DFT results

Task: estimate the r2SCAN result for AgAu<sub>5</sub>Si [P4/mmm].
Answer: resistivity times mean free path along worst axis 11.7 ×10⁻¹⁶ Ω m²